First-principles data

low-density non-crystalline InGaZnO₄ (mass density 5.24 g/cm³), O atom (neighbours Ga at 1.81 Å (which has 4 O), Zn at 1.89 Å (3 O), In at 2.08 Å (5 O)), defect-free, melt-quenched sample 4, broadened by 1 eV, energy scale aligned to the experimental peak of ZnO | LAK with a full core hole on r2SCAN geometries (remark: such values missed their lab check; a learned potential made the glass) | O K-edge onset energy (σ = 0.25 Mb): 532.37 eV | spectral centroid Ec of the oxygen K-edge absorption in the range 528 to 548 eV: 538.14 eV | 1st peak energy in O K-XANES (of 3 peaks): 533.6 eV | absorption peak position E_peak at the O K edge (peak 2 of 3): 535.2 eV | photon energy at the 3rd of 3 O K-edge absorption maxima: 537.1 eV